DFT results

Ba2 La1 O6 Rh1 in Fm3̄m by r²SCAN -> atomic volume 15.7 Å³ per atom
Ba2 Cr1 O4 in P2₁/c by r2SCAN+U -> heat of formation -2.77 eV/atom
La5CoAu2N in Cmc21 by r²SCAN -> number of 5d electrons per lanthanum atom in filled states 2.0, mean energy of the filled lanthanum 5d states measured from the Fermi level -2.03 eV, number of 4f electrons per lanthanum atom in filled states 0.2, mean energy of the filled lanthanum 4f states measured from the Fermi level -2.01 eV, number of 3d electrons per cobalt atom in filled states 8.0, mean energy of the filled cobalt 3d states measured from the Fermi level -1.79 eV
CaRhGe in P21/c by r²SCAN -> number of 4d electrons per rhodium atom in filled states 8.6, mean energy of the filled rhodium 4d states measured from the Fermi level -2.36 eV, number of 4s electrons per germanium atom in filled states 1.5, mean energy of the filled germanium 4s states measured from the Fermi level -8.88 eV, number of 4p electrons per germanium atom in filled states 3.2, mean energy of the filled germanium 4p states measured from the Fermi level -2.96 eV
Co1 Rh1 Ti1 Zn1 in F4̄3m by r²SCAN -> orbital-resolved DOS at EF for Ti 3d (eV⁻¹ per Ti atom) 0.31, orbital-resolved DOS at EF for Co 3d (eV⁻¹ per Co atom) 0.21, orbital-resolved DOS at EF for Rh 4d (eV⁻¹ per Rh atom) 0.14, orbital-resolved DOS at EF for Zn 3d (eV⁻¹ per Zn atom) 0.006
Ag2MgCr2O8 in Amm2 by r²SCAN -> silver electric field gradient (Vzz) 4.02 ×10²¹ V/m², asymmetry parameter η of the Ag EFG tensor 0.94, magnesium electric field gradient (Vzz) -2.67 ×10²¹ V/m², asymmetry parameter η of the Mg EFG tensor 0.59, modulus of the magnesium nuclear quadrupole coupling e²Qq/h 12.9 MHz, position of the highest-frequency peak in the magnesium NQR spectrum 3.64 MHz
Ni1 O6 Pd3 in Cmmm by r2SCAN+U -> elastic stiffness constant C11 339 GPa, elastic stiffness constant C12 146 GPa, elastic stiffness constant C13 119 GPa, elastic stiffness constant C22 360 GPa, elastic stiffness constant C23 146 GPa, elastic stiffness constant C33 319 GPa
Al2 Mg1 Se1 Te3 in P1 by r2SCAN with spin–orbit coupling -> spin-splitting energy ΔE (VB) 30 meV, k-linear spin-splitting coefficient of the valence band 0.28 eV Å, CB spin splitting 0.00 meV, conduction band spin splitting parameter αc 0.16 eV Å
Ag7 Pd1 in Fm3̄m by r²SCAN -> interband ε2 at 3 eV 3.6, interband ε2 at 5 eV 4.2
Co1 O6 Pt1 Sr3 in C2/c by r2SCAN+U -> width of the fully spin-polarized energy window below the VBM 0.21 eV, energy of the other spin channel's band edge above the conduction band minimum 0.14 eV
Al4 Pt2 Sc1 in Pnma by r²SCAN -> calculated band-gap energy 0.00 eV
Br6 K2 La1 Li1 in P2₁/c by r2SCAN+rVV10 -> minimum Li–Br interatomic distance 2.72 Å, minimum La–Br interatomic distance 2.92 Å, minimum K–Br interatomic distance 3.26 Å
Hf1 Mg1 Zr2 in R3m by r²SCAN -> reflectivity at 450 nm 53 %, reflectivity at 550 nm 61 %, reflectivity at 633 nm 62 %, reflectivity at 650 nm 61 %
Ir3 Si2 in P3̄m1 by r²SCAN -> colour parameter L* 73, redness (a*) -2, b* (CIELAB color) -1, C* 2
Cu2 F6 Li1 in P4₂/mnm by r²SCAN -> elastic stiffness constant C11 110 GPa, elastic stiffness constant C12 76.3 GPa, elastic stiffness constant C13 60.7 GPa, elastic stiffness constant C33 178 GPa, elastic stiffness constant C44 23.2 GPa, elastic stiffness constant C66 65.3 GPa
La6 Pt2 S1 Se3 in C2/m by r2SCAN+rVV10 -> real part ε1 of the complex permittivity for 633 nm light 0.93, dielectric loss factor ε″ at 633 nm wavelength 3.6
Cu1 Ga1 Ni1 Pd1 in I4̄m2 by r²SCAN -> atomic volume 12.6 Å³ per atom
Ir3 V1 Zr2 in P6₃/mmc by r²SCAN -> Fermi-level density of states 0.96 per eV per atom
Ca2 Cu2 Pt1 in Immm by r²SCAN -> elastic stiffness constant C44 23.2 GPa, elastic stiffness constant C55 7.8 GPa, elastic stiffness constant C66 49.9 GPa
Nb1 Rh5 Zn2 in I4/mmm by r²SCAN -> Bader partial charge averaged over Nb sites 1.52 e, Bader partial charge averaged over Rh sites -0.46 e, Bader partial charge averaged over Zn sites 0.39 e
MgCuAu6 in P4/mmm by r²SCAN -> ρλ product along the least favorable axis 10.5 ×10⁻¹⁶ Ω m²
Sr2AuZnN in P21/m by r²SCAN -> colour parameter L* 61, redness (a*) 1, b* (CIELAB color) -1, C* 2
In2 La2 Pd3 Rh1 in P3m1 by r²SCAN -> colour parameter L* 73, redness (a*) 5, b* (CIELAB color) -1, C* 5
ZrPd4Au3 in I4/mmm by r²SCAN -> unscreened Drude plasma energy 3.48 eV, unscreened plasma energy (minimum over polarisation directions) 3.23 eV, opaque-surface solar absorptance α_sol 40 %, T_vis of a 10 nm film 14 %, width of the photon-energy range with hyperbolic dispersion 0.00 eV, mean interband ε″ (800–2500 nm) 37